First-principles data

Crystal & System & Functional & Remark & Result \\
\hline
Fe–Fe pair (neutral atoms, isolated) & lowest electronic state found, relative to the separated-atom limit & scalar-relativistic MP2 & not checked against measurements & interaction energy (0.25 Å apart) 7370.8 eV; interaction energy (0.3 Å apart) 4738.5 eV; interaction energy (0.35 Å apart) 3217.0 eV; interaction energy (0.4 Å apart) 2282.8 eV; interaction energy (0.45 Å apart) 1595.6 eV; interaction energy (0.5 Å apart) 1107.4 eV \\
SiH₂Br/W(110) adsorption system & - & RPBE//rev-vdW-DF2 & the same calculation in rev-vdW-DF2 missed its lab check & formation energy (against SiH4(g), HBr(g) and H2(g)) -2.55 eV \\